WC predicts that wolframite-type MgWO₄ (under biaxial strain of +1% in the (001) plane) has a calculated electronic band gap of 3.42 eV. When unstrained MgWO4 (wolframite, P2/c) is measured, the band gap is 4.06 eV (direct, optical absorption).